Formula & Symmetry & Functional & Result \\
\hline
intermetallic FeNi$_2$ & No. 141 & r²SCAN & local magnetic moment on Fe 3.08 Bohr magnetons \\
Fe2TiGe & P4/mmm & r²SCAN & local magnetic moment on Fe 2.65 Bohr magnetons; local magnetic moment on Ti -0.62 Bohr magnetons \\
B$_4$Cr$_3$LaO$_{12}$ & No. 155 & r²SCAN+U & local magnetic moment on Cr 2.43 Bohr magnetons \\
intermetallic Y$_2$HfFe$_9$ & No. 166 & r²SCAN & local magnetic moment on Y -0.48 Bohr magnetons; local magnetic moment on Hf -0.64 Bohr magnetons \\
VMoF6 & R-3 & r²SCAN+U & local magnetic moment on V 1.58 Bohr magnetons; local magnetic moment on Mo 1.76 Bohr magnetons \\
UFe2Ni & P4/mmm & r²SCAN & local magnetic moment on U -1.73 Bohr magnetons; local magnetic moment on Fe 1.94 Bohr magnetons; local magnetic moment on Ni 0.18 Bohr magnetons \\
C$_4$H$_{16}$ClN$_8$NpO$_6$ & No. 15 & r²SCAN+rVV10 & local magnetic moment on Np 1.55 Bohr magnetons \\
nickel vanadium selenide (NiVSe$_4$) & No. 8 & r²SCAN+rVV10 & local magnetic moment on Ni 0.34 Bohr magnetons; local magnetic moment on V 1.27 Bohr magnetons \\